First-principles data

crystal & symmetry & functional & remark & ΔEf [eV/atom] & measured \\
\hline
BaZn2Ga5 & Immm, no. 71 & WC & doubtful: it includes the strain energy of another functional's geometry & -0.28 & - \\
La3CrAl3Ge2 & P-62m, no. 189 & SevenNet-l3i5 (machine-learned potential) & - & -0.56 & - \\
BiSb2GaSe6 & Cm, no. 8 & BEEF-vdW & doubtful: it includes the strain energy of another functional's geometry & -0.32 & - \\
WCrFeAl & F-43m & HSE & doubtful: it includes the strain energy of another functional's geometry & 0.39 & - \\
Ta2Sn3S7Se3 & Cm, no. 8 & rev-vdW-DF2 & - & -0.67 & - \\
Pt2NiZn & I4/mmm, no. 139 & HSE & doubtful: it includes the strain energy of another functional's geometry & -0.56 & - \\
Sc2Ti2Sn2O & I4/mmm, no. 139 & MACE-MPA-0 (machine-learned potential) & - & -1.20 & - \\
InAlGa2P3Sb & Pm, no. 6 & GAM & - & -0.06 & - \\
Nb4VTl & Amm2 & HSE & - & 0.08 & - \\
HfRh3In2 & Cmmm, no. 65 & GGA-PBEsol & - & -0.66 & - \\
Al3N2As & Cmc21, no. 36 & MACE-MPA-0 (machine-learned potential) & - & -0.96 & - \\
Ni9Ag2AuC3 & P-3m1 & GGA-PBEsol & - & 0.08 & - \\
SmVO4 & I41/a, no. 88 & GGA-PBEsol & - & -2.86 & - \\
BaAuO2 & R-3m & SevenNet-l3i5 (machine-learned potential) & - & -1.42 & - \\
Co2NiAl3 & P3m1, no. 156 & GGA-PBEsol & - & -0.19 & - \\
BaAl2O4 & C2 & GAM & - & -2.59 & BaAl2O4 (P63): formation enthalpy = -557.88 kcal/mol, or -3.456 eV/atom (298 K) \\
ScPtIn2 & I4/mmm & GGA-PBEsol & - & -0.63 & - \\
Ta4CoNi & Cmme, no. 67 & SOGGA11 & doubtful: it includes the strain energy of another functional's geometry & -0.22 & - \\
B10N8AsP & C222, no. 21 & HSE & - & -0.72 & - \\
SrCaMg8Ge6 & I4/mmm, no. 139 & rVV10 & doubtful: it includes the strain energy of another functional's geometry & -0.33 & - \\
Hf5SnSb2 & I4/mcm, no. 140 & SevenNet-l3i5 (machine-learned potential) & - & -0.46 & - \\
Ba3Zn11 & Immm, no. 71 & SG4 & - & -0.11 & - \\
VRuCoNi & Pmmm, no. 47 & GGA-PBEsol & - & -0.19 & - \\
GeS & P63mc, no. 186 & DFT-LDA & - & -0.30 & GeS (orthorhombic, Pnma): formation enthalpy = -69 kJ/mol \\